Task: estimate the transition-state theory on rev-vdW-DF2//r²SCAN+rVV10 result for the reaction O-InEt2* + H2O → O-InEt(OH)* + C2H6 (co-reactant's ligand exchange; following O-H* + InEt3 → O-InEt2* + C2H6; the grafted In is bonded to one O and one OH of the surface) on α-cristobalite SiO2(101) with 4.9 single silanols per nm² (1.63 nm² cell) (remark: r2SCAN+rVV10 missed its lab check on barriers).
Answer: log10 k for the surface reaction of the adsorbed reactant (k in s⁻¹, 300 °C) 4.1 and log10 k for the surface reaction of the adsorbed reactant (k in s⁻¹, 400 °C) 5.3